DFT results

gaseous RhO3⁻, triplet, anion of: rhodium trioxide / ωB97X-D3(BJ) / Rh Hirshfeld charge: 0.44 e / Hirshfeld (stockholder) charge of each O atom: -0.48 e / Hirshfeld spin on Rh: 0.87 / spin population (Hirshfeld) of each oxygen atom: 0.38
gaseous RhH(PF3)3⁻, doublet, anion of: hydridotris(trifluorophosphine)rhodium / ωB97X-D3(BJ) / Rh Hirshfeld charge: -0.12 e / H Hirshfeld charge: -0.10 e / Hirshfeld charge on each trifluorophosphine ligand: -0.26 e / Hirshfeld spin on Rh: 0.52 / Hirshfeld spin on H: 0.09 / Hirshfeld spin population on each trifluorophosphine ligand: 0.13
gaseous RhCp(CO)(N2), name: carbonyl(cyclopentadienyl)(dinitrogen)rhodium / ωB97X-D3(BJ) / Rh Hirshfeld charge: 0.21 e / Hirshfeld charge on the Cp ligand: -0.10 e / total Hirshfeld charge of the carbon monoxide ligand: -0.10 e / Hirshfeld charge on the dinitrogen ligand: -0.02 e
gaseous Rh(MeCp)(CO)2, name: dicarbonyl(methylcyclopentadienyl)rhodium / ωB97X-D3(BJ) / Rh Hirshfeld charge: 0.21 e / Hirshfeld partial charge of the methylcyclopentadienyl (MeCp) ligand: -0.07 e / net charge on each carbonyl ligand from Hirshfeld population analysis: -0.07 e
gaseous RhCl(CO)3, name: tricarbonylchlororhodium / ωB97X-D3(BJ) / Rh Hirshfeld charge: 0.20 e / Cl Hirshfeld charge: -0.33 e / least positive Hirshfeld partial charge among the CO ligands: -0.02 e / most positive Hirshfeld charge on a single CO ligand: 0.08 e
gaseous RhH3, name: rhodium trihydride / ωB97X-D3(BJ) / Rh Hirshfeld charge: 0.22 e / Hirshfeld (stockholder) charge of each H atom: -0.07 e
gaseous RhHCl⁺, triplet, rearranged, cation of: chlorohydridorhodium / ωB97X-D3(BJ) / Rh Hirshfeld charge: 0.71 e / H Hirshfeld charge: 0.19 e / Cl Hirshfeld charge: 0.10 e / Hirshfeld spin on Rh: 1.96 / Hirshfeld spin on H: 0.00 / Hirshfeld spin on Cl: 0.04
gaseous RhCl2, name: rhodium dichloride / ωB97X-D3(BJ) / Rh Hirshfeld charge: 0.49 e / Hirshfeld (stockholder) charge of each Cl atom: -0.24 e / Hirshfeld spin on Rh: 2.40 / spin population (Hirshfeld) of each chlorine atom: 0.30
gaseous Rh(Me-amd)(CO)2⁺, doublet, cation of: dicarbonyl(N,N'-dimethylacetamidinato)rhodium / ωB97X-D3(BJ) / Rh Hirshfeld charge: 0.27 e / Hirshfeld charge on the N,N'-dimethylacetamidinato ligand: 0.54 e / net charge on each carbonyl ligand from Hirshfeld population analysis: 0.09 e / Hirshfeld spin on Rh: 0.16 / Hirshfeld spin population on the N,N'-dimethylacetamidinato ligand: 0.83 / spin population of each coordinated CO from Hirshfeld analysis: 0.01
gaseous RhCp2⁻, triplet, anion of: bis(cyclopentadienyl)rhodium / ωB97X-D3(BJ) / Rh Hirshfeld charge: 0.26 e / Hirshfeld (stockholder) charge per cyclopentadienyl fragment: -0.63 e / Hirshfeld spin on Rh: 1.46 / Hirshfeld spin population on each cyclopentadienyl ligand: 0.27
gaseous Rh(PMe3), name: (trimethylphosphine)rhodium / ωB97X-D3(BJ) / Rh Hirshfeld charge: -0.11 e / Hirshfeld charge on the trimethylphosphine ligand: 0.11 e / Hirshfeld spin on Rh: 1.01 / sum of Hirshfeld atomic spin populations over the PMe3 ligand: -0.01
gaseous RhCp(CO)2⁺, doublet, cation of: dicarbonyl(cyclopentadienyl)rhodium / ωB97X-D3(BJ) / Rh Hirshfeld charge: 0.39 e / Hirshfeld charge on the Cp ligand: 0.36 e / net charge on each carbonyl ligand from Hirshfeld population analysis: 0.13 e / Hirshfeld spin on Rh: 0.58 / Hirshfeld spin population on the Cp ligand: 0.31 / spin population of each coordinated CO from Hirshfeld analysis: 0.05
gaseous RhCl3⁺, quartet, cation of: rhodium trichloride / ωB97X-D3(BJ) (remark: a ground state's spin is unsure) / Rh Hirshfeld charge: 0.67 e / lowest Hirshfeld partial charge on any Cl atom: 0.08 e / maximum Cl partial atomic charge (Hirshfeld): 0.17 e / Hirshfeld spin on Rh: 1.67 / min. Hirshfeld spin on one Cl atom: 0.44 / most positive spin population of an individual chlorine atom from Hirshfeld analysis: 0.46
gaseous Rh(OMe)2, name: dimethoxorhodium / ωB97X-D3(BJ) / Rh Hirshfeld charge: 0.38 e / Hirshfeld charge on each methoxy ligand: -0.19 e / Hirshfeld spin on Rh: 0.77 / Hirshfeld spin population on each methoxy ligand: 0.12
gaseous Rh(Me-amd)(CO), name: carbonyl(N,N'-dimethylacetamidinato)rhodium / ωB97X-D3(BJ) / Rh Hirshfeld charge: 0.21 e / Hirshfeld charge on the N,N'-dimethylacetamidinato ligand: -0.09 e / total Hirshfeld charge of the carbon monoxide ligand: -0.12 e